Simulation summary

PBEsol predicts that YAP (yttrium orthoaluminate) (-1.6% isotropic strain within the (001) plane) has a static dielectric constant of 16.8. In experiments on unstrained YAlO3 (Pnma), the static permittivity is 16 (298 K).
PBEsol gives Li3RhO4 in Cmmm, No. 65 (+1% isotropic strain within the (010) plane) a volume of 8.8 Å³ per atom.
HSE06 gives Cd3Zn2SeTe4 in I-4m2 a theoretical band gap of 1.61 eV.
PBEsol gives InS in Pnnm (+1% biaxial strain in the (001) plane, other dimensions held) a static dielectric constant of 18.5.
SOGGA predicts that InGa2BSb3P in Cm, No. 8 (+2% isotropic strain within the (010) plane) has a lowest optical phonon at the zone centre (negative if imaginary) of 33.71 cm⁻¹.
PBEsol gives RbNa2H3 in Immm (+1.5% uniaxial strain along [001]) (remark: without LO-TO splitting) a highest zone-center phonon frequency of 853 cm⁻¹.
r2SCAN+D3(BJ)-ATM predicts that ZnTe in F-43m (+1.5% shear strain between [001] and [110]) has a theoretical band gap of 1.81 eV. Experimentally, unstrained ZnTe (F-43m) has a band gap of 2.26 eV (bulk).
r2SCAN predicts that VMo5Ni2 in P-4m2, No. 115 has a volume of 14.0 Å³ per atom.
PBEsol gives NbMoSi4 in P4/mmm, No. 123 a bulk modulus of 200 GPa.
HSE06+BSE predicts that HfZrO4 in Pmn21 has a refractive index at 589 nm with excitons of 2.420.
revM11 predicts that ordered VCoSi0.25Ge0.75 in P-43m, No. 215 (P = 8 GPa) has a theoretical smallest direct gap of 6.460 eV.
LDA gives MnAu2Ga in Fm-3m (+1.2% uniaxial strain along [110]) a net magnetic moment of 0.97 μB per atom.
PET-OMat-S (machine-learned potential) predicts that Ti3Mo2Pt in P4/mmm, No. 123 has an elastic constant C44 of 19.01 GPa, a Poisson's ratio (Hill average) of 0.418, a longitudinal speed of sound in a polycrystal of 4.813 km/s, a transverse speed of sound in a polycrystal of 1.803 km/s and an elastic Debye temperature of 242.8 K.
BEEF-vdW predicts that HgP2 in P63/mmc, No. 194 (remark: doubtful: it relaxed to a cell whose proportions differ from the given one's by over 8%) has a formation energy of 0.04 eV per atom.
r2SCAN gives MgYScPd2 in I-4m2 a density of states within about 0.2 eV of the Fermi level of 0.780 states/eV per atom.
PBEsol predicts that CsLiTe in Pnma has a bulk modulus of 13 GPa.